PET-MAD-S 1.6+D3(BJ) (machine-learned potential) run on FrCsPb₂F₆ [Fm-3m] finished: E_form = -2.75 eV atom⁻¹
vdW-DF-cx run on BaSr₂NiO₄ [C2/c] (remark: doubtful: it includes the strain energy of another functional's geometry) finished: E_form = -2.47 eV atom⁻¹
MS0 run on SrZrV₂O₈ [P-3m1] (remark: doubtful: it includes the strain energy of another functional's geometry) finished: E_form = -2.98 eV atom⁻¹
PET-OMat-S+D3(BJ) (machine-learned potential) run on KAsS₂ [P-3m1] finished: E_form = -0.66 eV atom⁻¹
r2SCAN run on Ta2VC3 [P-3m1] finished: E_form = -0.66 eV atom⁻¹
PBEsol run on Sc₃ZnO [Pm-3m] finished: E_form = -1.48 eV atom⁻¹
PBEsol run on Fr₂KYI₆ [Fm-3m] finished: E_form = -1.64 eV atom⁻¹
HSE06 run on Hf₂RuPd [Fm-3m] finished: E_form = -0.79 eV atom⁻¹
r2SCAN run on In₅N₄ [R-3m] (remark: doubtful: it includes the strain energy of another functional's geometry) finished: E_form = 0.13 eV atom⁻¹
PET-OMat-S (machine-learned potential) run on V₂Pd [Fd-3m] finished: E_form = -0.08 eV atom⁻¹
r2SCAN run on Ag₅AlF₈ [C2/m] finished: E_form = -1.90 eV atom⁻¹
PET-OMat-S (machine-learned potential) run on SrCaRh₂Zn [Imm2] finished: E_form = -0.38 eV atom⁻¹
MS2 run on Sr₂SnS₃ [C2/c] (remark: doubtful: it includes the strain energy of another functional's geometry) finished: E_form = -1.70 eV atom⁻¹
PBEsol run on NdPdGa₆ [P4/mmm] finished: E_form = -0.52 eV atom⁻¹
PBEsol run on Zn₂InNO₂ [Cmc2₁] finished: E_form = -0.95 eV atom⁻¹
r2SCAN run on SiGe5 [P63mc] finished: E_form = 0.02 eV atom⁻¹